First-principles data

| Crystal | Space group | System | Method | Remark | Result |
|---|---|---|---|---|---|
| CuTiBa2N | P4/mmm, tetragonal | - | DFT-LDA | - | density of electronic states g(E) within roughly 0.2 eV on either side of the Fermi level 0.916 states/eV per atom |
| AgIr3Sr2 | R-3m, rhombohedral | - | r²SCAN | - | density of electronic states g(E) within roughly 0.2 eV on either side of the Fermi level 1.000 states/eV per atom; orientationally averaged unscreened plasma frequency 3.432 eV; free-carrier plasma energy in the ab plane 4.038 eV; Drude plasma energy ħω_p along the c axis 1.654 eV; bulk resistivity × MFP, directional mean 14.16 10⁻¹⁶ Ω m²; resistivity–mean free path product in the basal plane 10.73 10⁻¹⁶ Ω m² |
| AuPd5 | P4/mmm, tetragonal | - | GGA-PBEsol | doubtful | density of electronic states g(E) within roughly 0.2 eV on either side of the Fermi level 1.731 states/eV per atom |
| IrHf7 | I4/mmm, tetragonal | - | SG4 | - | density of electronic states g(E) within roughly 0.2 eV on either side of the Fermi level 1.215 states/eV per atom |
| In6ZrMg | P4/mmm, tetragonal | - | MS2 | - | density of electronic states g(E) within roughly 0.2 eV on either side of the Fermi level 0.475 states/eV per atom |
| CuLi2 | P4/mmm, tetragonal | - | HSE | - | density of electronic states g(E) within roughly 0.2 eV on either side of the Fermi level 0.280 states/eV per atom |
| AgCuMo6 | Pm-3, cubic | - | r²SCAN+D3(BJ)-ATM | - | density of electronic states g(E) within roughly 0.2 eV on either side of the Fermi level 0.781 states/eV per atom |
| SrZrAg2 | P4/mmm | - | HSE | - | density of electronic states g(E) within roughly 0.2 eV on either side of the Fermi level 0.932 states/eV per atom; ⟨v_F⟩ 3.266 10⁵ m/s |
| RuMo | P2_1/m, monoclinic | - | DFT-LDA | - | density of electronic states g(E) within roughly 0.2 eV on either side of the Fermi level 1.084 states/eV per atom |
| Al3Ni2Ti | P-3m1, trigonal | - | DFT-LDA | - | density of electronic states g(E) within roughly 0.2 eV on either side of the Fermi level 0.529 states/eV per atom |
| VP4 | C2/c | -2.4% biaxial strain in the (100) plane, other dimensions held | r²SCAN+rVV10 | - | density of electronic states g(E) within roughly 0.2 eV on either side of the Fermi level 0.416 states/eV per atom |
| InZn6Y2 | P-3m1, trigonal | - | BLYP | - | density of electronic states g(E) within roughly 0.2 eV on either side of the Fermi level 0.598 states/eV per atom |